DFT results

DFT (r2SCAN) predicts that KFeVS$_{3}$ (P2$_{1}$/m) has a ⟨V$_{Bader}$⟩(K) of 20.9 Å^3, a ⟨V$_{Bader}$⟩(Fe) of 11.4 Å^3, a ⟨V$_{Bader}$⟩(V) of 9.8 Å^3 and a ⟨V$_{Bader}$⟩(S) of 27.0 Å^3. r²SCAN+rVV10 predicts that Rb$_{4}$La$_{3}$PaTe$_{8}$ (R$\bar{3}$m) has a ⟨V$_{Bader}$⟩(Rb) of 30.0 Å^3, a ⟨V$_{Bader}$⟩(La) of 24.1 Å^3, a ⟨V$_{Bader}$⟩(Pa) of 25.1 Å^3 and a ⟨V$_{Bader}$⟩(Te) of 52.5 Å^3.